formula  case  functional  remark  result
low-cristobalite SiO2(101) with 4.9 single silanol groups per square nanometre  reaction O-H* + SiMe3Cl → O-SiMe2Cl* + CH4 (first ligand exchange), 1.63 nm² surface cell  HSE06-D3(BJ)//r2SCAN+rVV10  r2SCAN+rVV10 missed its lab check on barriers; a lower path may exist; other bonds change too  activation barrier (from the adsorbed state) 1.95 eV; transition-state energy (relative to the separated reactants) 1.33 eV; reverse barrier (from the adsorbed products) 3.00 eV; overall barrier (largest rise from any state to a later one, desorption included) 1.95 eV
otherwise H-terminated Si(001)-(2×1) with rebonded SB steps  reaction PH2* + H* → PH* + H2(g) (elimination from an adsorbed fragment; the group's H leaves with the other site's H) at two neighbouring rebonded atoms at a step's foot (Si-PH2 and Si-H), 4.73 nm² surface cell  r2SCAN+rVV10  not checked against measurements; the saddle may be that of another motion  activation barrier 2.39 eV